When a two-dimensional (2D) nanosheet of Sb2Te3 in R-3m, rhombohedral (1-layer) is calculated with PBE+D3(BJ), the calculated smallest direct gap is 0.851 eV.
We ran LAK on ordered Hf0.5Ti0.5O2 in Pc, monoclinic and found that its calculated smallest direct gap is 3.975 eV.